## Rb2InGaAs2O in Cm
DFT (LDA) results
electron effective mass: 0.13 m_e

## Mg2RhBiO6 in R3, No. 146
r²SCANh results
computed gap between filled and empty levels: 1.239 eV